Relaxed structures from a DFT study of the aqueous cleavage of the Si-Si bond of SiH(OSiH3)(SiH3)-SiH3 (a cluster model of silicon's native oxide) by water (helped by NH3); 3 further explicit waters

They can include metastable forms and fragments. Learned potentials proposed many of the starting structures.

The reactants' complex (21 H, 1 N, 5 O and 4 Si atoms, singlet), relaxed in B3LYP-D4 in a continuum of water:
31
pbc="F F F"
Si 2.88 -0.095 -1.268
O 1.4 0.271 -0.62
Si 0.729 0.78 0.826
Si 0.538 3.123 0.802
Si 2.032 0.052 2.647
O -3.569 -0.214 0.257
N 0.013 -3.048 0.506
O -2.682 1.68 -1.534
O -0.799 -0.074 -2.467
O -2.013 -2.115 -1.133
H 2.658 -1.043 -2.382
H 3.73 -0.712 -0.221
H 3.527 1.14 -1.771
H -0.62 0.167 0.908
H -0.02 3.595 2.097
H 1.874 3.743 0.602
H -0.361 3.568 -0.297
H 3.367 0.707 2.634
H 2.225 -1.422 2.621
H 1.331 0.425 3.905
H -4.526 -0.314 0.145
H -3.316 0.532 -0.342
H -0.059 -2.683 1.459
H 0.94 -2.785 0.163
H 0.01 -4.068 0.586
H -1.95 1.124 -1.907
H -2.241 2.45 -1.144
H -1.22 -0.867 -2.041
H 0.003 0.077 -1.933
H -1.294 -2.45 -0.517
H -2.59 -1.54 -0.582

The products' complex (21 H, 1 N, 5 O and 4 Si atoms, singlet), relaxed in B3LYP-D4 in a continuum of water:
31
pbc="F F F"
Si 0.48 1.512 -2.669
O -0.488 0.408 -1.935
Si -1.563 0.16 -0.686
Si -3.169 1.886 -0.806
Si 1.632 -2.2 -1.64
O 2.297 -1.987 2.027
N 1.735 0.685 1.219
O -0.843 0.138 0.747
O -1.495 1.891 2.646
O -0.426 -2.12 2.058
H -0.313 2.704 -3.064
H 1.568 1.941 -1.754
H 1.071 0.888 -3.876
H -2.195 -1.152 -1.012
H -4.219 1.726 0.24
H -2.541 3.223 -0.602
H -3.863 1.923 -2.126
H 2.274 -0.926 -1.24
H 2.605 -3.308 -1.463
H 0.44 -2.461 -0.804
H 2.12 -0.225 1.554
H 2.626 -2.127 2.927
H 0.702 0.533 0.979
H 1.827 1.393 1.954
H 2.25 0.996 0.39
H -0.758 -2.848 1.512
H 1.239 -2.129 -3.068
H 1.316 -2.133 2.083
H -1.289 1.222 1.935
H -0.628 -1.286 1.535
H -2.392 1.673 2.938

An intermediate (21 H, 1 N, 5 O and 4 Si atoms, singlet), relaxed in B3LYP-D4 in a continuum of water:
31
pbc="F F F"
Si -1.657 1.378 -2.57
O -1.005 0.423 -1.423
Si 0.522 0.367 -0.307
Si 2.009 1.249 -1.905
Si -0.65 1.803 1.141
O 1.95 0.108 0.873
N -2.601 -1.483 -0.235
O 3.813 -1.716 0.14
O -1.624 -1.915 2.363
O 0.996 -1.356 2.901
H -1.218 2.794 -2.444
H -1.305 0.92 -3.943
H -3.142 1.343 -2.45
H 0.335 -1.105 -0.249
H 2.801 2.37 -1.321
H 2.997 0.211 -2.321
H 1.38 1.767 -3.154
H 0.092 2.228 2.364
H -1.916 1.164 1.606
H -1.06 3.049 0.43
H 2.371 0.916 1.204
H -3.576 -1.172 -0.174
H -2.027 -0.755 -0.739
H -2.221 -1.634 0.732
H -2.57 -2.366 -0.756
H 4.035 -1.509 -0.779
H 3.14 -1.03 0.393
H -0.671 -1.704 2.54
H -2.121 -1.36 2.983
H 1.52 -2.17 2.937
H 1.402 -0.816 2.167

An intermediate (21 H, 1 N, 5 O and 4 Si atoms, singlet), relaxed in B3LYP-D4 in a continuum of water:
31
pbc="F F F"
Si 0.737 1.599 -1.386
O -0.757 1.411 -0.69
Si -2.086 0.421 -0.805
Si -2.608 0.058 -3.07
Si 0.672 -2.494 -1.419
O -0.368 2.046 2.176
N 1.883 -0.965 1.884
O -1.805 -0.992 0
O -0.856 -0.684 2.542
O 2.373 1.797 2.173
H 1.205 2.964 -1.058
H 1.678 0.596 -0.842
H 0.621 1.434 -2.854
H -3.178 1.102 -0.074
H -2.984 1.342 -3.722
H -1.464 -0.529 -3.813
H -3.764 -0.873 -3.167
H 1.997 -2.379 -0.659
H 0.781 -3.976 -1.757
H 1.174 -1.937 -2.744
H -0.598 2.062 1.229
H -0.585 1.124 2.445
H 0.886 -0.988 2.192
H 1.952 -1.348 0.93
H 2.206 0.031 1.906
H 2.458 -1.533 2.515
H -1.058 -1.567 -0.432
H -1.366 -1.144 3.225
H -1.302 -0.877 1.68
H 2.75 2.298 1.434
H 1.403 1.999 2.159
